Computed values

Q: What does RPBE on r2SCAN geometries give for TiSi2 [Fddd]?
A: The energy of formation is -0.52 eV per atom.
As measured, it has a formation enthalpy of -42.9 kcal/mol (orthorhombic).